crystal & symmetry & case & functional & remark & result \\
\hline
β-Si3N4(0001) with 6.0 NH2 and 6.0 NH per nm² & - & reaction N-H* + InEt3 → N-InEt2* + C2H6 (first ligand exchange), 1.50 nm² cell & r2SCAN+rVV10 & this method missed its lab check on barriers & barrier height ΔE‡ referenced to the adsorbed reactant state 1.32 eV; energy of the activated complex with the isolated reactants taken as zero 0.07 eV; reverse energy barrier from the product state before desorption 1.34 eV; overall activation energy (maximum energy increase from any state to any later state, including desorption) 1.32 eV \\
bare, unpassivated (101̄0) GaN & - & surface Ga atom (bonded to 3 N, and to C of the adsorbate; 0.2 Å above the adsorbate-free surface's top heavy atom) beside reacted Pt(MeCp)Me3 (split into C8H13Pt (on Ga and N) and CH3 (on Ga)), surface coverage 1.01 nm⁻² & PBEsol ΔSCF on r2SCAN+rVV10 geometries & its lab check passed, but had no case like this; other products may be lower & Ga 2p3/2 BE shift from the substrate signal -0.06 eV \\
bixbyite In2O3 & Ia-3 & Ru on In's site, charge +1, spin 1, on the In site with 6 O at a mean 2.18 Å, about Ci symmetry, nucleus: O with 1 Ru at 2.05 Å and 3 In at 2.19 to 2.25 Å, 2.05 Å from the atom with the most spin, mean of 2 alike & HSE06 hybrid DFT & - & ¹⁷O hyperfine coupling (Axx + Ayy + Azz)/3 -0.11 MHz; anisotropic part b of the ¹⁷O hyperfine interaction (A∥ = a_iso + 2b) -2.72 MHz; ¹⁷O quadrupolar coupling constant CQ -3.39 MHz; EFG asymmetry parameter η 0.25; Voronoi atomic spin population ρ 0.019 electrons; PAW-sphere p spin population of the atom 0.005 electrons \\
reconstructed clean C54-TiSi₂(001) after adsorption of 5.1 N per nm² & - & A = 1.57 nm² per surface cell & r2SCAN+rVV10 & a rebuilt layer, which a real surface needn't reach; from a provisional projection & average ICOHP per N–Ti bond, added N bound to 2 Si and 2 Ti -2.57 eV; mean N–Ti ICOBI bond order of added N atoms bonded to 2 Si and 2 Ti 0.43; mean nitrogen–silicon ICOHP for newly added nitrogen bonded to 2 silicon and 2 titanium -8.23 eV; mean N–Si BO from ICOBI for added N bound to 2 Si and 2 Ti 0.83 \\
BP & F4̄3m & Cu_i at the B-terminated core of the 30° Shockley partial, Burgers vector 1/6⟨112⟩, line along ⟨110⟩, glide plane (111), core structure: glide set, with its core atoms paired along the line, one defect per 12.8 Å of line & r2SCAN meta-GGA & this method missed its lab check in Si; includes the potential of a charged line, which depends on the cell & Eb to the dislocation (q = +1, Eb > 0 attractive) 1.90 eV \\
monoclinic ZrO2 & P21/c & F on O's site next to interstitial F, charge -1, spin 1/2, on the O site with 3 Zr at a mean 2.09 Å, about C1 symmetry, nucleus: Zr with 7 O at 2.07 to 2.32 Å, 3.37 Å from the atom with the most spin & HSE06 hybrid DFT & hardly checked against measurements for such a metal; the orbital term is left out, and may be large; the isotropic part lacks core polarization & Zr-91 spin-dipolar hyperfine constant A_dip (A∥ = A_iso + 2A_dip) 2.24 MHz \\
amorphous InGaZnO₄ with a surface OH density of 6.9 nm⁻² & - & band of the Ga-O stretch of OH bonded to Ga (the higher in wavenumber of 2 such; one mode per cell) at the reacting site before the step O-H* + O-AlMe2* → (O)2AlMe* + CH4 (earlier: AlMe3 monomer binds at O-H and loses Me as CH4), A_cell = 1.2 nm² & DFT (PBEsol) & one small patch, and a learned potential made the glass & d_avg of the bonds involved in the stretching mode 1.788 Å \\
BeTe & F4̄3m & cleavage along the (111) plane & r2SCAN meta-GGA & this method missed its lab check; may depend on the slab's thickness; leaves out plastic flow and lattice trapping & Griffith fracture toughness K_Ic (min. over crack front orientations) 0.371 MPa m^0.5; maximum Griffith mode-I fracture toughness over crack-front directions 0.373 MPa m^0.5 \\
Al₂Au & Fm3̄m & Na atom occupying an Al lattice site (Na_Al), chemical potentials bounded by the elemental phases or spontaneous vacancy formation, competing compounds not considered & r2SCAN meta-GGA & not checked against measurements & solution energy of Na under Au-rich conditions, relative to bulk Na 0.55 eV; solution energy of Na under Al-rich conditions, relative to bulk Na 1.28 eV \\
monoclinic HfO₂ & P2₁/c & Sr atom occupying a Hf lattice site next to a Ti atom occupying a Hf lattice site (Sr_Hf–Ti_Hf), charge state -2 & r2SCAN meta-GGA & - & net atomic charge from Bader analysis for one O atom 0.9 Å from the center of the defect -1.18 e; net atomic charge from Bader analysis for one O atom 2.2 Å from the center of the defect -1.27 e; net atomic charge from Bader analysis for one O atom 2.4 Å from the center of the defect -1.25 e; net atomic charge from Bader analysis for one O atom 2.6 Å from the center of the defect -1.34 e; net atomic charge from Bader analysis for one Hf atom 3.0 Å from the center of the defect 2.64 e; average partial charge from Bader analysis of 2 oxygen atoms 3.1 Å away from the defect center -1.35 e \\
Si–N bond cleavage by water, assisted by acetic acid, in the aqueous phase for the silicon nitride cluster SiF₃–N(SiH₃)₂ & - & plus 3 explicit H2O, etchant conc. 1 M, proceeding associatively & ωB97M-V/SMD//B3LYP-D4 & this method missed its lab check & Eel(INT3, adduct) − Eel(separated reactants) -62.9 kJ mol⁻¹; ΔEel(separated reactants → TS4, Si–N scission) -56.4 kJ mol⁻¹; product complex (PC) electronic energy relative to infinitely separated reactants -80.8 kJ mol⁻¹ \\
excess oxygen atom in a-Cu₅₀Zr₅₀ & - & one periodic cell, energetically preferred site, d(Zr) = 2.19, 2.23, 2.27, 2.30, 2.41, 2.46 Å, ZPE-uncorrected & PBEsol on rescaled r2SCAN geometries & not checked against measurements; a learned potential made the glass & solution energy E_sol at the lowest-energy site (per atom, referenced to triplet O₂ gas) -5.70 eV \\
β-Ga2O3 (C2/m) with V on 8.33% of the Ga sites (3.2×10²¹ cm⁻³) & - & periodic array of neutral dopants, site beside 6 O, at the undoped r2SCAN lattice, no spin-orbit coupling & TASK on r2SCAN geometries & not checked against measurements & host-core-aligned shift of the valence band maximum (VBM) with doping -0.030 eV; spectral weight PKm(k) of the valence band edge state 98 %; V character at the top of the valence band 0.3 %; minority-minus-majority spin splitting of the valence band maximum (VBM) -0.012 eV; ΔEC on doping (host-core aligned) 0.231 eV; unfolded weight at the conduction band edge Ec 95 % \\
reaction Al(dmap)(CH3)2* → Al(dmap)(CH3)* + CH3* on Al-terminated Ni2Al3(10-11) & - & dmap: 1-dimethylamino-2-propoxide & RPBE//rev-vdW-DF2 & this method puts whole depositions too far uphill & energy of reaction with all species adsorbed separately -0.84 eV \\
gas-phase protolysis MgCp2 + N2H4 → Mg(NH2NH)Cp + CpH & - & - & ωB97X-D3(BJ) & - & Mg–C bond distance (reacting bond, first reactant) 2.32 Å; Mayer bond order of the first reactant's reacting magnesium–carbon bond 1.33; q_Hirshfeld(Mg) in the first reactant 0.49 e; length of the hydrogen–nitrogen bond that reacts in the second reactant 1.02 Å; MBO of the reacting H–N bond in reactant 2 0.99 \\
amorphous In-Ga-Zn-O (In:Ga:Zn = 2:1:3) & - & Zn atom (neighbours O at 1.99, 2.05 and 2.06 Å; H at 1.60 Å; nearest metal Zn at 2.70 Å; 1.6 Å from the defect) at an O vacancy holding two H (charge 0; as two H on metals; the missing O was bonded to 2 In and 2 Zn; nearest metals In at 2.2 Å, In at 2.2 Å, Zn at 2.4 Å, Zn at 3.1 Å and Zn at 3.1 Å) & r2SCAN ΔSCF & not checked against measurements; a learned potential made the glass & Zn 2p core-level shift (CLS) from the mean Zn binding energy in the pristine film 0.25 eV \\